Calculations on monoclinic K4Ga2O7 (space group C2) with r2SCAN meta-GGA yield a magnetic moment of 0.00 μB per atom.
With r²SCANh, we obtain for triclinic Sn7Ga16NiO40 (space group P1) a volume of 11.7 Å³ per atom.
With r2SCAN meta-GGA, we obtain for PbSi3C4 (space group P-43m) a density of 5.90 g/cm³, an energy above competing phases of 520 meV/atom and a cohesive energy of 5.61 eV/atom.
With r2SCAN meta-GGA, we obtain for tetragonal Al9Ru16Ta7 (space group P4/mmm) a formation energy of -0.82 eV per atom.
With r²SCAN+D4, we obtain for trigonal Ga2SbS2 (space group P-3) a density of 4.37 g/cm³ and an energy above competing phases of 19 meV/atom.
With r2SCAN meta-GGA, we obtain for tetragonal Nb2Ba2O5N (space group P4/mmm) (metal: Ba) a reduction limit against Ba of 0.67 V, a capacity for Ba of the first step of reduction of 48 mAh/g, an oxidation limit against Ba of 1.47 V and a capacity for Ba of the first step of oxidation of 48 mAh/g.
Calculations on tetragonal SnAl2ZnAs4 (space group I-4) with r2SCAN meta-GGA yield a density of 4.65 g/cm³, an energy above competing phases of 5 meV/atom and a cohesive energy of 3.36 eV/atom.
Calculations on trigonal Al2Ni2Ge (space group P3m1) with r2SCAN meta-GGA yield a formation energy of -0.51 eV per atom.
With HSEsol, we obtain for triclinic Al3TeSeS (space group P1) a magnetic moment of 0.00 μB per atom.
Calculations on TlSrHfSbO6 (space group F-43m) with r²SCAN, averaged at 300 K, over all directions yield a mean hole mass of 1.02 mₑ.
With r2SCAN meta-GGA, we obtain for trigonal Al5Cu2PtNi2 (space group P3m1) a formation energy of -0.55 eV per atom.
Calculations on orthorhombic Nb7MnS16 (space group Pmma) with HSE06 hybrid DFT yield a theoretical band gap of 0.00 eV.